Simulation summary

Q: What does PBEsol+D3 give for the (11-20) face of wurtzite InN (space group P6_3mc) (slab thickness = 9.0 Å) (remark: doubtful: it includes the strain energy of another functional's geometry)?
A: The specific surface energy is 1.60 J/m2.